DFT results

When Pb3Au2Zn2P4 in P-3m1 is calculated with PET-OMat-S (machine-learned potential), the formation energy is -0.07 eV per atom.
When HfZr₃Pb₂As₂ (hafnium zirconium lead arsenide) in No. 164 (P3̄m1 atomic arrangement with 17% mixed pairs) is calculated with HSE, the calculated energy gap is 0.00 eV.